substitutional Ru on the Mo site next to S vacancy in freestanding 2H-MoS$_{2}$ monolayer
functional: HSE06 hybrid DFT
equilibrium charge state at midgap: 0.00 e
highest stable charge state: 1 e
stable charge state, min.: -1 e

Ag_W in free-standing monolayer 2H-WS$_{2}$
functional: dielectric-dependent range-separated hybrid r²SCAN
remark: a charge is only barely stable
equilibrium charge state at midgap: 0.00 e
highest stable charge state: 1 e
stable charge state, min.: -2 e

O on N's site beside a vacancy of N in free-standing monolayer h-BN
functional: r²SCAN+rVV10
equilibrium charge state at midgap: 0.00 e

interstitial Mo inside the layer in free-standing monolayer 2H-WSe2
functional: dielectric-dependent range-separated hybrid r²SCAN
equilibrium charge state at midgap: 0.00 e
highest stable charge state: 2 e
stable charge state, min.: -1 e